Simulation summary

Compound  Space group  Method  Result
monoclinic La3Mg7Sn4  No. 12  r2SCAN  computed E_g 0.00 eV
Rh7Sn3B2  Cmmm  r2SCAN  mean atomic volume 14.4 Å^3/atom
cubic Sr3SnN  No. 221  r2SCAN+rVV10  elastic constant C11 79.4 GPa; elastic constant C12 30.9 GPa; elastic constant C44 34.3 GPa
HfMn2Al10  Cmcm  r2SCAN  magnitude of the spin contribution to the manganese magnetic moment in the presence of SOC 2.08 μB